We ran HSE06 ΔSCF on r2SCAN+rVV10 geometries on a surface O atom (bonded to 3 La, and to Si of the adsorbate; 0.6 Å above the adsorbate-free surface's top heavy atom) beside intact adsorbed SiMe2(NMe2)2 on bare hexagonal La₂O₃(0001) surface (adsorption density 0.83 nm⁻²) (remark: its lab check passed, but had no case like this; the substrate's O line converged slowly; a little less sure, as it converged slowly) and found that its oxygen 1s core-electron binding energy shift (ΔCEBE) from the same level in the substrate is 1.35 eV.

We ran rev-vdW-DF2 on an ordered monolayer of the thiol C7H8S (R-SH → RS* + H*, R = benzyl, H* on a surface anion) on bare rutile SnO2(110) (2.33 molecules per nm², 1 per cell) (remark: this kind of calculation missed its lab check; sensitive to the slab's thickness) and found that its monolayer thickness (top atom of the uncoated surface to top atom of the molecules, excluding H) is 3.5 Å.

We ran DD-RSH-CAM on a Sr dopant on an Al site (SrAl) in ordered Ga₀.₈₇₅Al₀.₁₂₅As [F4̄3m, no. 216] (chemically ordered alloy) and found that its Sr–As nearest-neighbour bond length for charge 0 is 2.80 Å, its Sr off-site displacement, q = 0 is 0.84 Å, its Sr–As nearest-neighbour bond length for charge -1 is 2.85 Å and its Sr off-site displacement, q = -1 is 0.84 Å.

When K on Te's site in alpha-TeO2 [P41212] is calculated with r2SCAN with HSE06 band edges (remark: the host's gap may be too narrow; the carriers probably lie mostly on the host's atoms), the (-/+) thermodynamic transition level above the valence band edge is 1.38 eV, the (-/+) thermodynamic transition level below the conduction band edge is 2.79 eV, the (3-/-) thermodynamic transition level above the valence band edge is 1.53 eV and the (3-/-) thermodynamic transition level below the conduction band edge is 2.63 eV.

When an In atom (bonded to 5 O; to 6 O without the defect; 2.56 Å from the defect) at an O vacancy holding one H (charge +1; as H on metal; the missing O was bonded to 4 In; nearest metals In at 2.3 Å, In at 2.4 Å, In at 2.5 Å, In at 2.6 Å and In at 3.5 Å) in a-In₂O₃ is calculated with HSE06 on r2SCAN geometries (remark: such values missed their lab check, which had only other elements; a learned potential made the glass), the ¹¹⁵In NQCC (C_Q) is -307 MHz.

When an H atom (neighbours In at 1.89 Å (which has 4 O), In at 1.90 Å (4 O); nearest O at 2.74 and 2.79 Å) at an O vacancy holding one H (charge -1; as H on metal; the missing O was bonded to 3 In; nearest metals In at 1.8 Å, In at 2.3 Å, In at 2.5 Å, Zn at 2.9 Å and Ga at 3.0 Å) in amorphous In-Ga-Zn oxide (In:Ga:Zn = 2:3:1) is calculated with LAK on r2SCAN geometries (remark: such values missed their lab check, which had only other elements; a learned potential made the glass; metals trap two of the electrons, and in HSE06 such forms are almost never as stable as charge +1), the C_Q(²H) is 0.054 MHz and the asymmetry parameter η of the electric field gradient tensor is 0.43.

When the abstraction reaction CrO₂Cl₂ + CH₃ → CrO₂Cl + CH₃Cl in the gas phase is calculated with ωB97M-V//ωB97X-D3(BJ) (remark: this method missed its lab check on transition metals' reaction enthalpies), the enthalpy change of the reaction at 298 K is -93.6 kJ/mol, the Gibbs free energy change for the reaction at 100 °C and 1 bar is -104.0 kJ/mol, the Gibbs free energy change for the reaction at 200 °C and 1 bar is -105.8 kJ/mol, the Gibbs free energy change for the reaction at 300 °C and 1 bar is -107.4 kJ/mol and the Gibbs free energy change for the reaction at 400 °C and 1 bar is -108.6 kJ/mol.

When a Be–Zn defect pair (BeGa–ZnGa) in monoclinic gallium oxide (lowest-energy structure taken separately for each charge) is calculated with DD-r2SCAN (remark: the supercell may bias an open shell's anisotropy; not checked against measurements), the minimum eigenvalue of the elastic dipole tensor P(q = -1), electron chemical potential at the VBM (positive for a defect that expands the host) is -5.4 eV, the second-largest principal value of the elastic dipole tensor Pij at q = -1 with the Fermi level at the valence band edge (positive sign for expansion) is -4.5 eV and the largest elastic dipole eigenvalue at charge -1, Fermi energy at the valence-band maximum (positive if the lattice expands) is -1.1 eV.

When the band of the umbrella of CH3 bonded to C (mixed with the bend of CH bonded to two C and Ru; C-C stretch of CH bonded to two C and Ru; one mode per cell) at the reacting site after the step O-H* + Ru(EtCp)(dmpd) → O-Ru(EtCp)* + Hdmpd (dmpd = 2,4-dimethylpentadienyl) on hydroxylated (1̄11) surface of monoclinic HfO₂ with 2.3 terminal OH/nm² and 2.3 bridging OH/nm² (1.3 nm² surface cell) is calculated with PBEsol (remark: not checked against measurements; the product may have lower forms), the infrared intensity I⊥ (per cell, field perpendicular to the surface plane) is 0.8 km/mol.

We ran r2SCAN on an Al–vacancy defect pair (AlSi–VN) in beta-silicon nitride (N site surrounded by 3 Si atoms averaging 1.73 Å away, m_tot(q = 0) = 0 μB, m_tot(q = -1) = 1 μB) (remark: from an extrapolated curve; such barriers missed their lab check, and real ones can be far lower) and found that its classical activation energy for electron capture at charge 0, from the CC diagram is 0.23 eV.

When a C–Cl defect pair (CSi–ClC) in 4H-silicon carbide (4H host, C-sublattice h site and Si-sublattice k site, 0 charge state, spin-1/2, near-Cs symmetry) is calculated with r2SCAN on HSE06 geometries, the total spin population on the C atoms is 0.29 electrons, the total spin population on the Cl atoms is 0.02 electrons and the total spin population on the Si atoms is 0.69 electrons.

When the gas-phase dissociative electron attachment e⁻ + SbH2(NEt2) → SbH2⁻ + NEt2 is calculated with r2SCAN-D4//ωB97X-D3(BJ) (remark: not checked against measurements), the 0 K thermochemical threshold energy is 0.46 eV.